| formula | symmetry | method | energy of formation [eV/atom] |
|---|---|---|---|
| K₂VH₂F₈ | P2₁/c, monoclinic | r2SCAN+U | -2.72 |